Simulation summary

r²SCAN predicts that Ta<sub>Nb</sub> (site 1 of 2) in NbC (space group P6<sub>3</sub>/mmc, No. 194) (sublattice concentration 1/24) has a density of states within about 0.4 eV of the Fermi level of 0.370 states/eV per atom.
r²SCAN predicts that a (11-20)-oriented SrCuGe surface (space group P-6m2, No. 187) (6.2 Å slab) has a surface energy of 0.99 J/m².
r²SCAN gives Mg<sub>4</sub>La<sub>4</sub>N<sub>4</sub>S<sub>3</sub>O (space group Cm, No. 8) (remark: doubtful: the cell and its end members may not have kept one structure) an energy of mixing from MgLaNO and MgLaNS in the Pmc21 structure of 75.22 meV/atom.
DD-RSH-CAM gives Vac<sub>I</sub><sup>0</sup> (next to 1 Mn) in Cs<sub>3</sub>MnI<sub>5</sub> (space group I4/mcm, No. 140) (calculated in a cell of 36 atoms) a theoretical widest gap near the Fermi level of 3.817 eV, a net spin moment of the cell of 19 μB and a largest spin moment on one atom of 4.732 μB.
r²SCAN+rVV10 gives RuIr<sub>4</sub>Co<sub>3</sub> (space group P4/mmm, No. 123) a density of states within about 0.2 eV of the Fermi level of 1.058 states/eV per atom, a spin polarisation near the Fermi level of -19.41 % and a largest spin moment on one atom of 2.063 μB.
r²SCAN gives a (11-20)-oriented PbVAsO<sub>6</sub> surface (space group P312, No. 149) (5.0 Å slab) an electron affinity of 5.27 eV.
PBEsol+DMFT predicts that a (001)-oriented Cd<sub>2</sub>CuP<sub>2</sub>O<sub>8</sub> surface (space group P-1, No. 2) (6.5 Å slab) has a largest lasting moment of a d shell in the paramagnet of 0.859 μB and a largest instantaneous moment of a d shell of 0.938 μB.
SCAN+rVV10 predicts that Co2Se2BrCl (space group P-1) (remark: doubtful) has an electron effective mass of 0.72 electron masses.
GGA-PBEsol gives Co<sub>3</sub>Cu<sub>3</sub>Ni<sub>2</sub> (space group P2/m, No. 10) a density of states within about 0.4 eV of the Fermi level of 1.144 states/eV per atom, a spin polarisation near the Fermi level of -65.35 %, a largest spin moment on one atom of 1.702 μB and an energy of mixing from Co3Ni5 and Co3Cu5 in the P2/m structure of 33.40 meV/atom.
PET-OMat-S (machine-learned potential) gives Hg<sub>3</sub>Zn<sub>5</sub>FeSe<sub>9</sub> (space group Cm, No. 8) (near configuration) an interaction energy of the pair (negative for attraction) of 0.101 eV.
SOGGA predicts that Se<sub>Te</sub> in Y<sub>5</sub>Ni<sub>2</sub>Te (space group Fmmm, No. 69) (sublattice concentration 1/4) has a density of states within about 0.4 eV of the Fermi level of 0.993 states/eV per atom.
HSE gives Sb<sub>As</sub><sup>0</sup> (site 2 of 3) in In<sub>5</sub>AlAs<sub>3</sub>Sb<sub>3</sub> (space group P3m1, No. 156) (calculated in a cell of 36 atoms) a theoretical gap between filled and empty levels of 0.045 eV.
r²SCAN gives Sc<sub>2</sub>SiSe (space group R-3m, No. 166) a volume of 20.6 Å³ per atom.
LDA gives IrSn (space group P-3m1, No. 164) a density of states within about 0.4 eV of the Fermi level of 0.439 states/eV per atom.
r²SCAN gives B<sub>i</sub><sup>0</sup> in Ca<sub>3</sub>AuAl<sub>3</sub>Ge<sub>2</sub> (space group P31m, No. 157) (calculated in a cell of 27 atoms) a density of states within about 0.4 eV of the Fermi level of 0.240 states/eV per atom.
SCAN+rVV10 predicts that Sc6Al2O (space group Fm-3m) has a formation energy of -0.99 eV per atom.